DFT results

GGA-PBEsol predicts that Os (P63/mmc) (at 1.5 GPa) has an average DOS within approximately ±0.2 eV of the Fermi level of 0.570 states/eV per atom, a Fermi velocity averaged over the Fermi surface of 8.023 10⁵ m/s, an isotropically averaged Drude plasma energy of 8.607 eV, an ab-plane unscreened plasma frequency of 8.108 eV, a Drude plasma energy ħω_p along the c axis of 9.527 eV and a ρ<sub>0λ</sub> averaged over transport directions of 5.491 10⁻¹⁶ Ω m².